Calculated properties

Q: What does GFN1-xTB (tight binding) give for NaCl-type AsIn (under 1 GPa)?
A: The c11 is 310.8 GPa, the c12 is -8.21 GPa and the c44 is -7.70 GPa.

Q: What does PBEsol give for the Nb-Rh-Fe compound NbRh₂Fe (P4/mmm) (remark: doubtful: the cell is unstable against strain in DFT)?
A: The c11 is 230.0 GPa, the c12 is 303.9 GPa, the c13 is 148.8 GPa, the c33 is 415.7 GPa and the c44 is 85.36 GPa.

Task: estimate the PBEsol result for Ru5Co3 (Im-3m) (remark: doubtful: the cell is unstable against strain in DFT).
Answer: c11 142.7 GPa, c12 350.0 GPa and c44 185.7 GPa

Task: estimate the PET-MAD-S 1.6 (machine-learned potential) result for Pb₄ZnS₅ (lead zinc sulfide) (R3̄m).
Answer: c11 59.12 GPa, c12 74.50 GPa, c13 49.74 GPa, c33 98.92 GPa and c44 27.81 GPa

Q: What does PBEsol give for CuFSrTe (P4/nmm) (remark: doubtful: the cell is unstable against strain in DFT)?
A: The c11 is 116.9 GPa, the c12 is 28.95 GPa, the c13 is 44.90 GPa, the c33 is 65.66 GPa and the c44 is -233.3 GPa.

Q: What does r2SCAN give for Ge₄MnS₅ (I4) (in the unit cell of MnGe₄Se₅)?
A: The c11 is 42.54 GPa, the c12 is 4.74 GPa, the c13 is -0.91 GPa, the c33 is 60.33 GPa, the c44 is -10.34 GPa and the largest on-site spin moment is 4.458 μB.

Q: What does r2SCAN give for As₂Ca₃Hg₃Sb (P6̄2m) (remark: doubtful: the cell is unstable against strain in DFT)?
A: The c11 is 52.66 GPa, the c12 is 69.68 GPa, the c13 is 27.84 GPa, the c33 is 88.63 GPa and the c44 is -0.03 GPa.

Q: What does r2SCAN give for Ca₂Lu₂O₅ (calcium lutetium oxide) (P4/mmm) (remark: doubtful: the cell is unstable against strain in DFT)?
A: The c11 is 155.9 GPa, the c12 is 164.6 GPa, the c13 is 70.34 GPa, the c33 is 146.8 GPa and the c44 is 21.11 GPa.

Task: estimate the PET-OMAD-S (machine-learned potential) result for AsB₂Ga₂N₃ (R3m).
Answer: c11 137.4 GPa, c12 270.7 GPa, c13 76.32 GPa, c33 461.6 GPa and c44 77.96 GPa

Q: What does SevenNet-l3i5 (machine-learned potential) give for SnMn3STe3 (P3m1)?
A: The c11 is 39.44 GPa, the c12 is 26.88 GPa, the c13 is 18.32 GPa, the c33 is 30.91 GPa and the c44 is -0.37 GPa.

Task: estimate the PBEsol result for Ba₆TiO₈ (barium titanium oxide) (Fm3̄m) (remark: doubtful: two programs disagree under PBEsol).
Answer: c11 148.0 GPa

Task: estimate the r2SCAN result for AuCuO2 (R-3m) (remark: doubtful: the cell is unstable against strain in DFT).
Answer: c11 -1014 GPa, c12 1283 GPa, c13 111.8 GPa, c33 236.8 GPa and c44 -49.24 GPa

Task: estimate the EAM (force field) result for Ti4TaAl5 (P4/mmm) (remark: doubtful: it relaxed to a cell whose proportions differ from the given one's by over 8%).
Answer: c11 167.0 GPa, c12 38.25 GPa, c13 60.91 GPa, c33 84.52 GPa and c44 27.06 GPa

Q: What does PBEsol give for NbGaF₃ (niobium gallium fluoride) (Pm3̄m) (remark: doubtful: the cell is unstable against strain in DFT)?
A: The c11 is 168.0 GPa, the c12 is 63.15 GPa and the c44 is -34.88 GPa.

Q: What does MACE-MPA-0 (machine-learned potential) give for the Ti-Ir-Co-Pt compound TiIrCoPt (F4̄3m) (remark: doubtful: the cell is unstable against strain in DFT)?
A: The c11 is 136.2 GPa, the c12 is 266.2 GPa and the c44 is 52.35 GPa.

Q: What does LDA give for the Mo-Ru compound MoRu (Pm3̄m) (remark: doubtful: the cell is unstable against strain in DFT)?
A: The c11 is 53.17 GPa, the c12 is 436.3 GPa and the c44 is 89.27 GPa.